clean Cu(111), reaction [C3H3N2]* + Ru(tmm)(CO)3 → [C3H3N2]Ru(tmm)(CO)2* + CO (Ru(tmm)(CO)3 = tricarbonyl(trimethylenemethane)ruthenium) at a full inhibitor layer of imidazole (bound by imidazole → C3H3N2* + ½ H2; 6.1 per nm²), less one molecule per cell,, 1.48 nm² supercell by optB88-vdW//r2SCAN+rVV10 (remark: not checked against measurements; a higher saddle may lie on the way; a spectator ligand has slipped on or left its metal; an unconfirmed saddle) → transition-state energy relative to the separated reactants 1.51 eV, ΔE‡ (from the adsorbed state) 2.23 eV
clean Mo(110), reaction AlCl3 → AlCl* + Cl* + Cl* at a full inhibitor layer of aniline (bound by aniline → C6H6N* + ½ H2; 2.6 per nm²), less one molecule per cell,, 1.54 nm² supercell by rev-vdW-DF2//r2SCAN+rVV10 (remark: not checked against measurements) → transition-state energy relative to the separated reactants -2.68 eV, ΔE‡ (from the adsorbed state) 0.36 eV, energy of the adsorbed products relative to the separated reactants -2.89 eV
clean W(110), reaction Hf(MeCp)2Me2 → Hf(MeCp)Me2* + MeCp* (Hf(MeCp)2Me2 = dimethylbis(methylcyclopentadienyl)hafnium) at a full inhibitor layer of acetic acid (bound by AcOH → C2H3O2* + ½ H2; 7.4 per nm²), 1.48 nm² supercell by rev-vdW-DF2//r2SCAN+rVV10 (remark: not checked against measurements; a surface atom is drawn up, over an unknown barrier; from a constrained structure, not a true saddle; the inhibitors move aside, over an unknown barrier) → transition-state energy relative to the separated reactants 9.34 eV
OH-terminated a-WO3 (4.1 OH/nm²) as a model for tungsten native oxide, reaction MoCl5 → MoCl4* + Cl* at a full inhibitor layer of ethanol (bound by EtOH + OH* → C2H5O* + H2O; 3.4 per nm²), 1.46 nm² supercell by HSE06-D3(BJ)//r2SCAN+rVV10 (remark: not checked against measurements; one patch of a glass that a learned potential made) → transition-state energy relative to the separated reactants -1.05 eV, ΔE‡ (from the adsorbed state) 0.06 eV, ΔE_TS, inhibited minus uninhibited surface, each at its best site -0.10 eV, energy of the adsorbed products relative to the separated reactants -1.33 eV
bare TiN(100), reaction LaCp3 → C15H14La* + H* (by C-H scission, on the surface's metal atoms; LaCp3 = tris(cyclopentadienyl)lanthanum) at a full inhibitor layer of butanethiol (bound by BuSH → C4H9S* + ½ H2; 5.6 per nm²), 1.78 nm² cell by optB88-vdW//r2SCAN+rVV10 (remark: not checked against measurements; from a constrained structure, not a true saddle; other bonds change too; the inhibitors move aside, over an unknown barrier; the reference layer relaxed to a lower form) → transition-state energy relative to the separated reactants 6.01 eV, ΔE‡ (from the adsorbed state) 6.91 eV, ΔE_TS, inhibited minus uninhibited surface, each at its best site 6.10 eV
bare Ru(0001), reaction [C7H5O2]* + Ru(tmm)(CO)3 → [C7H5O2]Ru(tmm)(CO)2* + CO (Ru(tmm)(CO)3 = tricarbonyl(trimethylenemethane)ruthenium) at a full inhibitor layer of benzoic acid (bound by PhCOOH → C7H5O2* + ½ H2; 1.9 per nm²), 1.57 nm² cell by rev-vdW-DF2//r2SCAN+rVV10 (remark: not checked against measurements; an unconfirmed saddle) → transition-state energy relative to the separated reactants 1.32 eV, ΔE‡ (from the adsorbed state) 1.86 eV
amorphous HfO2 with 6.7 OH per nm², reaction [C4H9S]* + InMe3 → Me* + [C4H9S]InMe2 (InMe3 = trimethylindium) at a full inhibitor layer of butanethiol (bound by BuSH + OH* → C4H9S* + H2O; 3.3 per nm²), 1.19 nm² cell by HSE06-D3(BJ)//r2SCAN+rVV10 (remark: not checked against measurements; from a constrained structure, not a true saddle; one patch of a glass that a learned potential made; the products lie above the transition state) → transition-state energy relative to the separated reactants -0.11 eV
clean Co(0001), reaction Ru(acac)2(CO)2 → C12H13O6Ru* + H* (by C-H scission; Ru(acac)2(CO)2 = bis(acetylacetonato)dicarbonylruthenium), 1.47 nm² supercell by optB88-vdW//r2SCAN+rVV10 (remark: r2SCAN+rVV10 missed its lab check on barriers; a higher saddle may lie on the way; an unconfirmed saddle) → transition-state energy relative to the separated reactants -1.36 eV
amorphous SiO2 with 4.1 OH/nm², reaction [C8H17O3P]H* + Hf(NMe2)4 → [C8H17O3P]Hf(NMe2)3* + HNMe2 (Hf(NMe2)4 = tetrakis(dimethylamido)hafnium) at a full inhibitor layer of octylphosphonic acid (bound by OctPO3H2 + OH* → PC8H18O3* + H2O; 4.1 per nm²), less one molecule per cell,, 1.45 nm² supercell by optB88-vdW//r2SCAN+rVV10 (remark: not checked against measurements; a higher saddle may lie on the way; an unconfirmed saddle; one patch of a glass that a learned potential made; the reference layer relaxed to a lower form; the slab has a lower form) → transition-state energy relative to the separated reactants -0.75 eV, ΔE‡ (from the adsorbed state) 0.36 eV
amorphous Ta2O5 with 4.7 OH per nm², carrying the product of O-H* + Ru(EtCp)(dmpd) → O-Ru(EtCp)* + Hdmpd, reaction Ru(EtCp)* + H2 → RuH(EtCp)* + H* (with that H on an atom that held the fragment), 1.27 nm² cell by HSE06-D3(BJ)//r2SCAN+rVV10 (remark: not checked against measurements; one patch of a glass that a learned potential made; the precursor's own reaction is doubtful; the slab has a lower form) → transition-state energy relative to the separated reactants 0.70 eV, energy of the adsorbed products relative to the separated reactants 0.09 eV
amorphous Al2O3 with 7.2 OH per nm², reaction [C8H18O3P]H* + MoCl5 → [C8H18O3P]MoCl4* + HCl at a full inhibitor layer of octylphosphonic acid (bound by OctPO3H2 → OctPO3H2*; 4.5 per nm²), 1.11 nm² cell by r2SCAN+rVV10 (remark: not checked against measurements; from a constrained structure, not a true saddle; one patch of a glass that a learned potential made; the reference layer relaxed to a lower form; the slab has a lower form) → transition-state energy relative to the separated reactants 2.03 eV, ΔE‡ (from the adsorbed state) 2.61 eV